Computed values

borosilicate glass with an atomic ratio B:Si = 4:15 (modeled as Si30B8O72), reaction B-O + HF → B-F + H-O of one molecule with one B-O bond, single representative site, bond length 1.36 Å, bond angle 145° at the leaving O, nearest neighbors 3 O for the attacked B and 1 B and 1 Si for the leaving O / r2SCAN+rVV10 (remark: this method missed its lab check on reaction energies; the glass is a bond-switching model; the attacked bond doesn't fully break) / free energy change of the reaction at 25 °C with every gaseous species at 1 bar 0.34 eV / free energy change of the reaction at 400 °C with every gaseous species at 1 bar 0.93 eV / free energy change of the reaction at 900 °C with every gaseous species at 1 bar 1.68 eV